Calculated properties

Calculations on SF4 on clean NiAl(110) (associative (non-dissociative) adsorption at 1.08 nm⁻²) with r2SCAN+rVV10 (remark: at best metastable, as a reacted form is lower in r2SCAN+rVV10) yield an adsorbate net charge from Bader analysis of -0.12 e and a Δφ upon adsorption of 0.19 eV. Calculations on CH2NH2 adsorbed on Ni/Si-terminated NiSi(010) (axes b < a < c) with rev-vdW-DF2 yield a q_ads (Bader) of -0.71 e, a Δφ on adsorption at 1.16 nm² per adsorbate of -0.78 eV and a harmonic ν_max of the adsorbate of 3335 cm^-1. With r2SCAN+rVV10, we obtain for WCl5 adsorbed on bare Mo(110) (coverage 0.89 per nm², intact) (remark: at best metastable, as a reacted form is lower in r2SCAN+rVV10) an adsorbate net charge from Bader analysis of -1.69 e, a Δφ upon adsorption of 0.69 eV and an absolute value of the Hirshfeld magnetic moment on the adsorbate of 0.67 μ_B. With rev-vdW-DF2, we obtain for SiCl adsorption on Ni-terminated δ-Ni2Si(100), axes ordered b < a < c a q_ads (Bader) of 0.10 e, a Δφ on adsorption at 1.05 nm² per adsorbate of 0.33 eV and a harmonic ν_max of the adsorbate of 537 cm^-1. With rev-vdW-DF2, we obtain for Cp adsorbed on Co/Si-terminated CoSi(100) a q_ads (Bader) of -0.57 e, a Δφ on adsorption at 1.17 nm² per adsorbate of -0.31 eV and a harmonic ν_max of the adsorbate of 3121 cm^-1. Calculations on SiMe3(NEt2) adsorbed on bare Ru(0001) (coverage 0.99 per nm², intact) with r2SCAN+rVV10 yield an adsorbate net charge from Bader analysis of 0.02 e and a Δφ upon adsorption of -1.72 eV. Calculations on surface-bound CH2C(CH2)NH on silicon-terminated CoSi2(111) with rev-vdW-DF2 yield a q_ads (Bader) of -1.18 e, a Δφ on adsorption at 1.12 nm² per adsorbate of -0.64 eV and a harmonic ν_max of the adsorbate of 3345 cm^-1. With r2SCAN+rVV10, we obtain for CF3 adsorption on Si(100)-2×1 with a single H on each atom of every dimer (associative (non-dissociative) adsorption at 0.85 nm⁻²) (remark: at best metastable, as a reacted form is lower in r2SCAN+rVV10; a bond of the surface opens; some Bader basins are ill defined) an adsorbate net charge from Bader analysis of -0.79 e. With rev-vdW-DF2, we obtain for atomic Si adsorbed on Si/Ti-terminated Ti5Si3(0001) (remark: the program warned about an electronic state) a q_ads (Bader) of -0.76 e, a Δφ on adsorption at 1.44 nm² per adsorbate of 0.17 eV and a harmonic ν_max of the adsorbate of 290 cm^-1. With rev-vdW-DF2, we obtain for atomic H adsorbed on Al-terminated θ-CuAl2(001) precovered with 4.1 CH3 per nm² (1.46 nm² cell) (remark: the surface itself rearranges) a q_ads (Bader) of -0.82 e, a work function shift upon adsorption of -0.01 eV and a harmonic ν_max of the adsorbate of 1672 cm^-1. With r2SCAN+rVV10, we obtain for SiH2(NEt2)2 adsorbed on bare monoclinic HfO2(-111) (associative (non-dissociative) adsorption at 0.57 nm⁻²) an adsorbate net charge from Bader analysis of 0.20 e and a shift in the local vacuum level above the surface upon adsorption of -0.52 eV. Calculations on pyridine adsorbed on amorphous InGaZnO4 with 6.9 OH per nm² (coverage 0.86 per nm², intact) with r2SCAN+rVV10 (remark: one small patch, and a learned potential made the glass; the surface is metastable, as it has a lower form; a bond of the surface opens) yield an adsorbate net charge from Bader analysis of 0.10 e and a shift in the local vacuum level above the surface upon adsorption of -0.47 eV.